Simulation summary

Crystal  Space group  System  Theory  Mean outward shift of the defect site's first shell of neighbours [Å]  Largest shift of a host atom [Å]
Pt3AuZn2 intermetallic  P4/mmm  neutral vacant platinum site (next to 4 Pt and 8 Zn), 24-atom simulation cell  r2SCAN  -0.017  0.080
TiMoSe3Te  P3m1  neutral tellurium on the selenium site (site 3 of 3), 24-atom simulation cell  r2SCAN+D3(BJ)  0.070  0.079
GeSi3C3Sn  P3m1  neutral vacant carbon site (site 2 of 6), 48-atom simulation cell  r2SCAN  -0.212  1.037
Ca3La2 intermetallic  R-3m  neutral vacant lanthanum site, 35-atom simulation cell  r2SCAN  0.025  0.171
Zr2AgAl2 intermetallic  P4/mbm  neutral vacant zirconium site, 40-atom simulation cell  r2SCAN  -0.022  0.265
Cd3Ga2HfO8 (cadmium gallium hafnium oxide)  Cm  neutral hafnium on the cadmium site (site 3 of 3), 28-atom simulation cell  HSE06  -0.167  0.497
SrZrN2  R-3m  neutral Zr-on-Sr antisite, 52-atom cell  r2SCAN  -0.304  0.309
K2NbCl6  P4/mnc  neutral Nb vacancy, 36-atom cell  r2SCAN  0.269  0.625
K2P2O5F2  C2/c  neutral vacant potassium site, 44-atom simulation cell  r2SCAN  0.121  0.302
Cs3AgF4 (cesium silver fluoride)  Immm  neutral vacant silver site, 32-atom simulation cell  r2SCAN  0.349  0.350
YRh4Si2 (yttrium rhodium silicide)  P42/mnm  neutral vacant yttrium site, 28-atom simulation cell  r2SCAN  -0.021  0.239
Hf2Sn2S5Te3  Cm  neutral vacant tellurium site (4-fold site), 36-atom simulation cell  r2SCAN  0.077  0.316